Calculated properties

gaseous Mo(CH3)4Cl; ωB97M-V//ωB97X-D3(BJ); ground-state spin multiplicity 2
gaseous W(OSiH3)Cl4; ωB97M-V//ωB97X-D3(BJ); ground-state spin multiplicity 2
gaseous Mo((CH3)3CN)2(CH3NCH2)(N(CH3)2); ωB97M-V//ωB97X-D3(BJ); ground-state spin multiplicity 2